We ran r²SCAN on BaCuP [P63/mmc] and found that its modulus of rigidity is 40.6 GPa, its Young's modulus is 100 GPa, its transverse contraction ratio is 0.24, its mass density is 5.50 g cm⁻³, its B is 63.5 GPa and its universal elastic anisotropy index is 0.07. We ran r²SCAN on GdPd2Al3 [P6/mmm] and found that its modulus of rigidity is 68.2 GPa, its Young's modulus is 172 GPa, its transverse contraction ratio is 0.26, its mass density is 7.08 g cm⁻³, its B is 121 GPa and its universal elastic anisotropy index is 0.04. When Fe3Pd [Fm-3m] is calculated with r²SCAN, the modulus of rigidity is 67.4 GPa, the Young's modulus is 180 GPa, the transverse contraction ratio is 0.33, the mass density is 8.82 g cm⁻³, the B is 179 GPa and the universal elastic anisotropy index is 0.84. When MnPd9Ag2 [P4/mmm] is calculated with r²SCAN, the modulus of rigidity is 49.8 GPa, the Young's modulus is 135 GPa, the transverse contraction ratio is 0.36, the mass density is 11.1 g cm⁻³, the B is 161 GPa and the universal elastic anisotropy index is 1.5. When YSbO3 [R3m] is calculated with r²SCAN, the modulus of rigidity is 24.9 GPa, the Young's modulus is 66.8 GPa, the transverse contraction ratio is 0.34, the mass density is 4.84 g cm⁻³, the B is 61.0 GPa and the universal elastic anisotropy index is 0.85. When Ni4Au3 [I4/mmm] is calculated with r²SCAN, the modulus of rigidity is 38.1 GPa, the Young's modulus is 107 GPa, the transverse contraction ratio is 0.40, the mass density is 14.4 g cm⁻³, the B is 173 GPa and the universal elastic anisotropy index is 2.4. We ran r²SCAN on SrNi6Ge4 [P-6m2] and found that its modulus of rigidity is 56.2 GPa, its Young's modulus is 149 GPa, its transverse contraction ratio is 0.33, its mass density is 7.92 g cm⁻³, its B is 144 GPa and its universal elastic anisotropy index is 0.03. We ran r²SCAN on MgPd5Zn2 [I4/mmm] and found that its modulus of rigidity is 54.3 GPa, its Young's modulus is 145 GPa, its transverse contraction ratio is 0.34, its mass density is 9.78 g cm⁻³, its B is 149 GPa and its universal elastic anisotropy index is 1.7. We ran r²SCAN on Ca4PtGe3 [Pmm2] and found that its modulus of rigidity is 29.5 GPa, its Young's modulus is 74.4 GPa, its transverse contraction ratio is 0.26, its mass density is 4.83 g cm⁻³, its B is 51.8 GPa and its universal elastic anisotropy index is 0.12. We ran r²SCAN+rVV10 on C9H9ClCuN5 [P-1] and found that its modulus of rigidity is 9.5 GPa, its Young's modulus is 24.8 GPa, its transverse contraction ratio is 0.31, its mass density is 1.88 g cm⁻³, its B is 14.2 GPa and its universal elastic anisotropy index is 10. We ran r²SCAN on ScRh2Sb [I4/mmm] and found that its modulus of rigidity is 64.6 GPa, its Young's modulus is 172 GPa, its transverse contraction ratio is 0.33, its mass density is 9.41 g cm⁻³, its B is 171 GPa and its universal elastic anisotropy index is 0.78. We ran r²SCAN+rVV10 on C8H6BrCl3O [P-1] and found that its modulus of rigidity is 4.5 GPa, its Young's modulus is 11.9 GPa, its transverse contraction ratio is 0.32, its mass density is 2.07 g cm⁻³, its B is 11.0 GPa and its universal elastic anisotropy index is 2.2. We ran r²SCAN on Mn3Al4 [C2/m] and found that its modulus of rigidity is 64.6 GPa, its Young's modulus is 150 GPa, its transverse contraction ratio is 0.16, its mass density is 4.49 g cm⁻³, its B is 69.8 GPa and its universal elastic anisotropy index is 1.2. When SbBO3 [P-1] is calculated with r²SCAN+rVV10, the modulus of rigidity is 22.1 GPa, the Young's modulus is 53.7 GPa, the transverse contraction ratio is 0.21, the mass density is 4.62 g cm⁻³, the B is 27.2 GPa and the universal elastic anisotropy index is 4.2. When Y4Pt3Au [Pmm2] is calculated with r²SCAN, the modulus of rigidity is 32.2 GPa, the Young's modulus is 87.6 GPa, the transverse contraction ratio is 0.36, the mass density is 10.5 g cm⁻³, the B is 103 GPa and the universal elastic anisotropy index is 0.49. We ran r²SCAN on Mg2ZnP2 [P3m1] and found that its modulus of rigidity is 34.4 GPa, its Young's modulus is 88.9 GPa, its transverse contraction ratio is 0.29, its mass density is 3.19 g cm⁻³, its B is 69.7 GPa and its universal elastic anisotropy index is 1.0. When SrAu3Si [P4/nmm] is calculated with r²SCAN, the modulus of rigidity is 26.9 GPa, the Young's modulus is 73.3 GPa, the transverse contraction ratio is 0.36, the mass density is 11 g cm⁻³, the B is 86.8 GPa and the universal elastic anisotropy index is 1.1. We ran r²SCAN on La2Nb2O5S2 [I4/mmm] and found that its modulus of rigidity is 54.8 GPa, its Young's modulus is 144 GPa, its transverse contraction ratio is 0.32, its mass density is 5.34 g cm⁻³, its B is 128 GPa and its universal elastic anisotropy index is 0.95. We ran r²SCAN on aluminum monoxycarbide (Al2CO) [Pna21] and found that its modulus of rigidity is 92.3 GPa, its Young's modulus is 233 GPa, its transverse contraction ratio is 0.26, its mass density is 3.06 g cm⁻³, its B is 164 GPa and its universal elastic anisotropy index is 0.08. In the lab, Al2CO (wurtzite, P63mc) shows a density of 3.09 g/cm³ (X-ray density). When Nd3Cu4Ge4 [Immm] is calculated with r²SCAN, the modulus of rigidity is 59.8 GPa, the Young's modulus is 149 GPa, the transverse contraction ratio is 0.25, the mass density is 7.86 g cm⁻³, the B is 97.6 GPa and the universal elastic anisotropy index is 0.43. We ran r²SCAN on MgIr3B2 [P6/mmm] and found that its modulus of rigidity is 129 GPa, its Young's modulus is 332 GPa, its transverse contraction ratio is 0.28, its mass density is 13.4 g cm⁻³, its B is 255 GPa and its universal elastic anisotropy index is 0.23. When Sr2GaSiP [P21/m] is calculated with r²SCAN+rVV10, the modulus of rigidity is 24.0 GPa, the Young's modulus is 60.4 GPa, the transverse contraction ratio is 0.26, the mass density is 3.63 g cm⁻³, the B is 40.4 GPa and the universal elastic anisotropy index is 0.59. We ran r²SCAN on Au6Zn8Sn [R-3] and found that its modulus of rigidity is 23.8 GPa, its Young's modulus is 66.5 GPa, its transverse contraction ratio is 0.39, its mass density is 11.3 g cm⁻³, its B is 104 GPa and its universal elastic anisotropy index is 0.48. We ran r²SCAN on TiMoSb4 [Cm] and found that its modulus of rigidity is 67.3 GPa, its Young's modulus is 164 GPa, its transverse contraction ratio is 0.22, its mass density is 7.92 g cm⁻³, its B is 95.8 GPa and its universal elastic anisotropy index is 0.44. When RbHgSbSe3 [P21/c] is calculated with r²SCAN+rVV10, the modulus of rigidity is 11.5 GPa, the Young's modulus is 28.7 GPa, the transverse contraction ratio is 0.25, the mass density is 5.79 g cm⁻³, the B is 18.8 GPa and the universal elastic anisotropy index is 1.2. We ran r²SCAN on TiFe6Si6 [P6/mmm] and found that its modulus of rigidity is 121 GPa, its Young's modulus is 294 GPa, its transverse contraction ratio is 0.21, its mass density is 5.76 g cm⁻³, its B is 169 GPa and its universal elastic anisotropy index is 0.11. When ordered Mg0.5Cd0.25Zn0.25O [I-42m] is calculated with r²SCAN, the modulus of rigidity is 37.6 GPa, the Young's modulus is 102 GPa, the transverse contraction ratio is 0.36, the mass density is 4.71 g cm⁻³, the B is 125 GPa and the universal elastic anisotropy index is 2.3. When Cu7Ga [Fm-3m] is calculated with r²SCAN, the modulus of rigidity is 54.6 GPa, the Young's modulus is 147 GPa, the transverse contraction ratio is 0.34, the mass density is 9.06 g cm⁻³, the B is 156 GPa and the universal elastic anisotropy index is 1.8. We ran r²SCAN+rVV10 on ordered W0.5Mo0.5Se2 [P-6m2] and found that its modulus of rigidity is 36.4 GPa, its Young's modulus is 88.1 GPa, its transverse contraction ratio is 0.21, its mass density is 7.98 g cm⁻³, its B is 38.7 GPa and its universal elastic anisotropy index is 4.3. We ran r²SCAN+rVV10 on Ta2WS6 [C2/m] and found that its modulus of rigidity is 25.3 GPa, its Young's modulus is 64.2 GPa, its transverse contraction ratio is 0.27, its mass density is 6.98 g cm⁻³, its B is 38.4 GPa and its universal elastic anisotropy index is 6.4. We ran r²SCAN on CaLaRh2Al4 [Amm2] and found that its modulus of rigidity is 40.4 GPa, its Young's modulus is 102 GPa, its transverse contraction ratio is 0.27, its mass density is 5.08 g cm⁻³, its B is 67.5 GPa and its universal elastic anisotropy index is 0.80. We ran r²SCAN+U on FeAs2O6 [C2/m] and found that its modulus of rigidity is 75.6 GPa, its Young's modulus is 196 GPa, its transverse contraction ratio is 0.30, its mass density is 5.47 g cm⁻³, its B is 150 GPa and its universal elastic anisotropy index is 1.1.